formula	space group	method	remark	formation energy [eV/atom]
orthorhombic U2CoPtSn	Pmc2_1	LDA	doubtful: it includes the strain energy of another functional's geometry	-0.3